{"formula": "MnInF₃", "sg": "#2", "xc": "r²SCAN+U+rVV10", "zz component of the Mn electric-field-gradient tensor in its principal axis system [×10²¹ V/m²]": -2.44, "(Vxx − Vyy)/Vzz at the Mn site": 0.70, "magnitude of e²qQ/h at the Mn site [MHz]": 19.5, "highest-frequency Mn NQR line [MHz]": 5.42, "zz component of the In electric-field-gradient tensor in its principal axis system [×10²¹ V/m²]": -7.26, "(Vxx − Vyy)/Vzz at the In site": 0.59}
{"formula": "ZrPtZn₁₁", "sg": "#12", "xc": "r2SCAN", "width of the photon-energy range with hyperbolic dispersion [eV]": 0.00, "mean imaginary part of the interband dielectric function from 800 to 2500 nm": 47}
{"formula": "Sr2P2S6·10H2O", "sg": "P-1", "xc": "r²SCAN+SOC", "electronic band gap at the r2SCAN+SOC level [eV]": 3.78}
{"formula": "RbNp₂Cl₈", "sg": "#2", "xc": "HSE06", "calculated minimum direct band gap [eV]": 0.50}
{"formula": "FeCuAl₂", "sg": "#123", "xc": "r²SCAN+SOC", "magnetic anisotropy constant K [MJ/m³]": 0.22, "magneto-crystalline anisotropy energy E_MCA [meV per magnetic atom]": 0.069}
{"formula": "Sc₃Pt₃Al₂", "sg": "#193", "xc": "r2SCAN", "ε″ (interband, 0.5 eV)": 72, "ε″ (interband, 0.75 eV)": 45, "ε″ (interband, 1 eV)": 31, "ε″ (interband, 1.25 eV)": 22, "ε″ (interband, 1.5 eV)": 20, "ε″ (interband, 2 eV)": 15}
{"formula": "Ag₂ZnSiO₄", "sg": "#82", "xc": "HSE06", "calculated minimum direct band gap [eV]": 2.53, "calculated band gap with SOC [eV]": 2.06}
{"formula": "Cu(SCN)₂", "sg": "#2", "xc": "r²SCAN+rVV10", "formation energy per atom [eV/atom]": 0.24}